Computed values

monoclinic ZrO2 (P21/c), Pd on Zr's site, charge +1, spin 1/2, about C1 symmetry, nucleus: Zr with 7 O at 2.05 to 2.36 Å, 2.36 Å from the atom with the most spin by DD-PBE0 on HSE06 geometries (remark: a lower, rearranged state exists) => net spin on the atom (in its Voronoi cell) -0.010 electrons
clean (100) surface of TiN, Ru atom (bonded to 8 C) of intact adsorbed RuCpEt(CO)2, adsorbed at a surface density of 0.86 × 10¹⁴ per cm² by r2SCAN on r2SCAN+rVV10 geometries => Bader charge of Ru (ground state) 0.71 e, Bader charge of Ru (with the core hole, counting its charge) 0.32 e, adsorbate's gain of Bader electrons with the core hole (which overstates the charge transfer) 0.88
a single Mn adatom on monolayer MoSe2 by GGA-PBEsol (remark: the same calculation in r2SCAN+rVV10 missed its lab check on barriers; a closer site of lower spin may have been missed) => hopping diffusion barrier in the easiest direction 0.331 eV
SiC (P6₃mc, #186), S substituting for C at an a-type threading edge dislocation (TED), 4H crystal, dislocation running along [0001], b = 1/3⟨11-20⟩, plane of glide (11̄00), energetically preferred core of those found, line coverage of one defect per 10.1 Å by r2SCAN meta-GGA => distance from S to its nearest atom (in the bulk, charge +2) 2.19 Å, Löwdin charge of S (in the bulk, charge +2) 0.00 e
orthorhombic PbZrO₃, strontium-on-zirconium substitution (Sr_Zr) by r2SCAN with HSE06 band edges (remark: the host's gap is unsure; the carriers probably lie mostly on the host's atoms) => transition level above valence band (0/-2) 0.81 eV, transition level below conduction band (0/-2) 3.05 eV
gas-phase ion-pair formation e⁻ + Me2NNH2 → NMe2⁺ (rearranged) + NH2⁻ + e⁻, parent molecule: 1,1-dimethylhydrazine by r2SCAN-D4//ωB97X-D3(BJ) (remark: not checked against measurements) => thermochemical threshold energy at 0 K 7.70 eV
HfO₂/nitrided SiO₂/Si(001), Hf atom (bonded to 5 O at 1.97 to 2.29 Å and 1 N at 2.25 Å; 2.1 Å into the amorphous HfO2 from the SiO2/HfO2 interface nearest the channel's upper face) in a stack by PBEsol ΔSCF on HSE06 geometries (remark: atoms' shifts narrowly missed their lab check; one small model of the interface; a final state kept from drawing electrons into an empty level; the frozen core made Hf's shifts 21% too large in test molecules) => core-level Hf 4f binding-energy shift (relative to the mean line inside the amorphous HfO2) -0.47 eV, initial-state part of the Hf 4f shift (relative to the mean line inside the amorphous HfO2) -0.48 eV, final-state (screening) part of the Hf 4f shift (relative to the mean line inside the amorphous HfO2) 0.01 eV
aqueous oxidation of the Si-Si bond of SiH-Si under the dimer of a nine-atom cage cut from Si(100) and capped with H (a cluster model of silicon) by peracetic acid, extra explicit H2O: 3, etchant: 1 mol/L, reaction type: multistep oxidation by ωB97M-V/C-PCM//B3LYP-D4 (remark: this method missed its lab check; the change with temperature is unreliable) => log10 of the Eyring rate per bond in s⁻¹ (80 °C, 1 mol/L of etchant) -6.3